First-principles data

Q: What does DFT-r2SCAN give for Hf2MgS4 in Fd-3m, no. 227?
A: The theoretical band-gap energy is 0.00 eV.